First-principles data

compound  system  theory  result
bis(hexafluoroacetylacetonato)palladium adsorbed on α-cristobalite SiO2(101) with 4.9 single silanols per nm²  0.61 intact molecules per nm²  r2SCAN+rVV10  min. d(H···O), H-bond with surface O-H as the donor 2.01 Å; largest change in C-F bond length on adsorption 0.016 Å; largest change in Pd-O bond length on adsorption 0.012 Å
1-dimethylamino-2-methyl-2-propanol adsorbed on hydroxylated α-Al2O3(0001), with 15.3 bridging OH per nm²  coverage 0.73 per nm², intact  r2SCAN+rVV10  r_min(H···O), hydrogen bond O–H···O with adsorbate as H donor 1.65 Å; largest change in O-H bond length on adsorption 0.024 Å